compound; space group; case; method; remark; net spin on the atom (in its Voronoi cell) [electrons]
monoclinic HfO2; P21/c; Sn on Hf's site next to interstitial Li, charge 0, spin 1/2, about C1 symmetry, nucleus: Sn with 6 O at 2.05 to 2.45 Å and 1 Li at 2.40 Å, part of the defect and with the most spin; DD-PBE0 on HSE06 geometries; this charge is never the stable one; 0.389